First-principles data

crystal  symmetry  method  result
Sn3S2Cl2  R-3m  r2SCAN+rVV10  calculated Kane energy of the transition across the least direct gap 0.34 eV; calculated height of the onset of absorption above the band gap 0.49 eV
B2S3  Cm  DFT (r2SCAN)  calculated Kane energy of the transition across the least direct gap 0.17 eV
LiLuC  Pnma  r2SCAN+D4  calculated Kane energy of the transition across the least direct gap 0.27 eV; calculated height of the onset of absorption above the band gap 0.19 eV
BaPdS2  Cmcm  r2SCAN+rVV10  calculated Kane energy of the transition across the least direct gap 0.00 eV; calculated height of the onset of absorption above the band gap 0.77 eV